Calculated properties

According to DFT-r2SCAN, Al3Fe in No. 221 (remark: doubtful) has an electronic DOS in a window of about ±0.2 eV centered on the Fermi energy of 0.663 states/eV per atom and an average vF of 4.120 10⁵ m/s.
According to PBE+D3(BJ), ordered NbS0.5SeTe0.5 in No. 156 has an electronic DOS in a window of about ±0.2 eV centered on the Fermi energy of 0.966 states/eV per atom.
At the DFT-PBEsol level, Ru3Rh in No. 187 (-0.5% biaxial strain in the (0001) plane) shows an electronic DOS in a window of about ±0.2 eV centered on the Fermi energy of 0.836 states/eV per atom, an average vF of 5.515 10⁵ m/s, an E_strained − E_unstrained of 1.505 meV/atom and an average of the two in-plane principal stresses (tension taken as positive) of -3.607 GPa.
According to DFT (LDA), B20 NiSi in No. 198 has an electronic DOS in a window of about ±0.2 eV centered on the Fermi energy of 0.341 states/eV per atom.
According to DFT-PBE, TaGe in No. 216 has an electronic DOS in a window of about ±0.2 eV centered on the Fermi energy of 0.834 states/eV per atom, an average vF of 3.771 10⁵ m/s, a c11 of 104.9 GPa, a c12 of 92.58 GPa and a c44 of -12.33 GPa.
At the DFT-PBE level, Mo2Co in No. 225 (at 4.5 GPa) shows an electronic DOS in a window of about ±0.2 eV centered on the Fermi energy of 1.234 states/eV per atom.
At the DFT-PBEsol level, CoPt2NiSi4 in Pm (at 6 GPa) shows an electronic DOS in a window of about ±0.2 eV centered on the Fermi energy of 0.274 states/eV per atom.
According to DFT (LDA), Sn4ZnSe5 in No. 139 (at 3 GPa) has an electronic DOS in a window of about ±0.2 eV centered on the Fermi energy of 0.120 states/eV per atom.
At the AM05 level, Nb2Zr2N3 in No. 139 (+3.6% uniaxial strain along [110]) shows an electronic DOS in a window of about ±0.2 eV centered on the Fermi energy of 0.456 states/eV per atom, an E_strained − E_unstrained of 15.78 meV/atom and a uniaxial stress σ (positive in tension) of 11.16 GPa.
In experiments on SrFeO3 (Pm-3m), the ordered moment is 2.7 μB (cubic perovskite, for Fe, spiral order, near-stoichiometric oxygen). According to revPBE, cubic perovskite SrFeO3 in Pm-3m has an electronic DOS in a window of about ±0.2 eV centered on the Fermi energy of 0.224 states/eV per atom, a spin polarization near the Fermi level of -28.60 % and a max. atomic spin moment ms of 2.814 Bohr magnetons.
At the revPBE level, TiW in P4/mmm shows an electronic DOS in a window of about ±0.2 eV centered on the Fermi energy of 1.121 states/eV per atom, an average vF of 4.068 10⁵ m/s, a spin polarization near the Fermi level of 1.15 % and a max. atomic spin moment ms of 0.307 Bohr magnetons.
At the LDA (VWN) level, Ni2InSb in No. 4 shows an electronic DOS in a window of about ±0.2 eV centered on the Fermi energy of 0.496 states/eV per atom.
At the r2SCAN+rVV10 level, PtCoB2 in No. 31 (on the lattice of FeCoB2) shows an electronic DOS in a window of about ±0.2 eV centered on the Fermi energy of 0.505 states/eV per atom.
At the DFT-PBEsol level, Mo2Ta3N5 in No. 166 (at 20 GPa) (remark: doubtful) shows an electronic DOS in a window of about ±0.2 eV centered on the Fermi energy of 0.480 states/eV per atom.
At the PBE+D3(BJ) level, Cu3Ag3Sn2 in No. 99 (-4.5% biaxial strain in the (001) plane) shows an electronic DOS in a window of about ±0.2 eV centered on the Fermi energy of 0.271 states/eV per atom.
At the DFT-r2SCAN level, K2BiNbO6 in No. 25 shows an electronic DOS in a window of about ±0.2 eV centered on the Fermi energy of 0.209 states/eV per atom.
At the RPBE level, AlB2-type VB2 in No. 191 shows an electronic DOS in a window of about ±0.2 eV centered on the Fermi energy of 0.404 states/eV per atom and an average vF of 4.924 10⁵ m/s.
According to DFT-PBE, ScAs in No. 225 (on the lattice of ScS) has an electronic DOS in a window of about ±0.2 eV centered on the Fermi energy of 0.134 states/eV per atom, an intraband plasma frequency ωp (isotropic average) of 3.610 eV and a product of resistivity and electron mean free path, averaged over directions of 30.51 10⁻¹⁶ Ω m².
According to r2SCAN+rVV10, B2 MgAg in No. 221 (at 4 GPa) has an electronic DOS in a window of about ±0.2 eV centered on the Fermi energy of 0.253 states/eV per atom and an average vF of 13.93 10⁵ m/s.
According to DFT (LDA), ordered W0.25Mo0.75N in No. 187 (-4.5% uniaxial strain along [0001], other dimensions held) has an electronic DOS in a window of about ±0.2 eV centered on the Fermi energy of 0.348 states/eV per atom, an E_strained − E_unstrained of 57.05 meV/atom and a uniaxial stress σ (positive in tension) of -43.51 GPa.
At the DFT-r2SCAN level, Au2AgSn in P-6m2 (-0.8% biaxial strain in the (0001) plane) shows an electronic DOS in a window of about ±0.2 eV centered on the Fermi energy of 0.463 states/eV per atom, an average vF of 8.455 10⁵ m/s, an E_strained − E_unstrained of 1.029 meV/atom and an average of the two in-plane principal stresses (tension taken as positive) of -0.504 GPa.
At the PW91 level, WMoN2 in P-3m1 (+1.5% uniaxial strain along [0001]) shows an electronic DOS in a window of about ±0.2 eV centered on the Fermi energy of 0.462 states/eV per atom and an average vF of 7.153 10⁵ m/s.
At the DFT (LDA) level, Si5C3Ge2 in No. 160 shows an electronic DOS in a window of about ±0.2 eV centered on the Fermi energy of 0.180 states/eV per atom.
At the WC level, PtNi7 in No. 12 shows an electronic DOS in a window of about ±0.2 eV centered on the Fermi energy of 1.562 states/eV per atom, a spin polarization near the Fermi level of -74.61 % and a max. atomic spin moment ms of 0.726 Bohr magnetons.
At the revTPSS level, MnFe2Pt in No. 25 (-1.5% uniaxial strain along [010]) shows an electronic DOS in a window of about ±0.2 eV centered on the Fermi energy of 0.770 states/eV per atom, a spin polarization near the Fermi level of -31.91 % and a max. atomic spin moment ms of 3.403 Bohr magnetons.
Measurements on MnPt3 (Pm-3m) find an ordered moment of 3.6 μB (Cu3Au type, for Mn, 77 K, neutron diffraction and magnetization). According to DFT-PBEsol, L12 MnPt3 has an electronic DOS in a window of about ±0.2 eV centered on the Fermi energy of 0.839 states/eV per atom, an average vF of 3.793 10⁵ m/s, a spin polarization near the Fermi level of 30.49 % and a max. atomic spin moment ms of 3.597 Bohr magnetons.
At the DFT-PBE level, Be in No. 194 (+1.6% biaxial strain in the (0001) plane) shows an electronic DOS in a window of about ±0.2 eV centered on the Fermi energy of 0.061 states/eV per atom, an E_strained − E_unstrained of 4.735 meV/atom and an average of the two in-plane principal stresses (tension taken as positive) of 5.830 GPa.
According to DFT-PBEsol, La2Co3 in No. 64 (+1% biaxial strain in the (001) plane) has an electronic DOS in a window of about ±0.2 eV centered on the Fermi energy of 0.967 states/eV per atom, a spin polarization near the Fermi level of -30.47 %, an E_strained − E_unstrained of 0.369 meV/atom and an average of the two in-plane principal stresses (tension taken as positive) of 0.381 GPa.
According to DFT-r2SCAN, TaNbS8 in P422 (+2.4% shear strain between [100] and [001]) has an electronic DOS in a window of about ±0.2 eV centered on the Fermi energy of 0.235 states/eV per atom, an E_strained − E_unstrained of 1.486 meV/atom and a stress in shear of 1.054 GPa.
According to DFT (LDA), Fe3CoB4 in No. 6 (+2% uniaxial strain along [001]) has an electronic DOS in a window of about ±0.2 eV centered on the Fermi energy of 0.674 states/eV per atom, a spin polarization near the Fermi level of -68.26 % and a max. atomic spin moment ms of 1.318 Bohr magnetons.
According to vdW-DF2, cubic perovskite NaSbO3 has an electronic DOS in a window of about ±0.2 eV centered on the Fermi energy of 0.205 states/eV per atom.
At the DFT-PBEsol level, fluorite-type PtSn2 (-1.6% biaxial strain in the (001) plane) shows an electronic DOS in a window of about ±0.2 eV centered on the Fermi energy of 0.338 states/eV per atom, an average vF of 8.895 10⁵ m/s, an E_strained − E_unstrained of 4.614 meV/atom and an average of the two in-plane principal stresses (tension taken as positive) of -2.244 GPa.